Crystal; System; Method; Remark; Binding energy E_b of the iridium 4f7/2 level with respect to the Fermi energy after calibration to one experimental line [eV]; Binding energy offset of the iridium 4f7/2 photoemission peak from the substrate's own peak [eV]
Ir(111)-(2×2) with 0.25 ML of O in fcc sites; "surface Ir atom (bonded to 9 Ir, and to Al of the adsorbate; 1.3 Å below the adsorbate-free surface's top heavy atom) beside reacted AlEt3 (split into C4H10Al (on Ir and O) and C2H5 (on O)), surface coverage 0.98 nm⁻²"; RPBE ΔSCF on r2SCAN+rVV10 geometries; "its lab check passed, but had no case like this; other products may be lower"; 60.42; -0.39